Simulation summary

[DFT (r2SCAN)] HoTi2Ga4 [I4/mmm, tetragonal]: states at the Fermi level = 0.51 per eV per atom